Computed values

According to rev-vdW-DF2, CHCC adsorbed on Mo(110) has a shortest interfacial C–Mo bond, adsorbate C to surface Mo of 2.06 Å, a longest C–C bond in the adsorbed species of 1.45 Å and a C–H bond distance in the adsorbate of 1.10 Å.